(110) cleavage through a layer of interstitial H in cubic Cu (space group Fm-3m, no. 225) (H coverage 2.77 atoms nm⁻² or 1 per 4 primitive 1×1 cells, no net cell charge, cleavage through a 1.26 Å interlayer gap) was studied in r²SCAN, where its unrelaxed separation energy at an opening displacement of 2.2 Å equals 3.093 J/m² and its decohesion energy for complete rigid separation equals 3.551 J/m².
Cleavage fracture on (110) planes in cubic Al (space group Fm-3m, no. 225) (interlayer spacing 1.41 Å at the cleavage plane) was studied in r²SCAN, where its unrelaxed separation energy at an opening displacement of 0.15 Å equals 0.060 J/m², its unrelaxed separation energy at an opening displacement of 0.3 Å equals 0.205 J/m², its unrelaxed separation energy at an opening displacement of 0.45 Å equals 0.396 J/m², its unrelaxed separation energy at an opening displacement of 0.6 Å equals 0.606 J/m², its unrelaxed separation energy at an opening displacement of 0.8 Å equals 0.879 J/m² and its unrelaxed separation energy at an opening displacement of 1.05 Å equals 1.179 J/m².